Simulation summary

SiCl2CH2CHCH2 on the Si-terminated IrSi(011) surface (axes b < a < c) by r2SCAN+rVV10//rev-vdW-DF2 (remark: the same calculation in rev-vdW-DF2 missed its lab check; some starts fell apart, so it may be short-lived) => formation energy (against CH4(g), SiH4(g), HCl(g) and H2(g)) -1.15 eV